Computed values

Mg4AgCu in I422, (100) surface, 6.5 Å film | HSE06 | theoretical energy band gap 0.00 eV
N2 O1 Zr6 in Pnnm | HISS | near-Fermi-level density of states (DOS, window half-width ≈ 0.4 eV) 0.462 states/eV per atom
InGaS2 in P63mc, sheet, 3 layers | PBEsol+D3(BJ) | harmonic mean of the directional hole effective masses 3.696 m₀
Bi2 Cs1 Pt1 Rb1 in Cmcm | vdW-DF-C09 | m_e* 0.23 m₀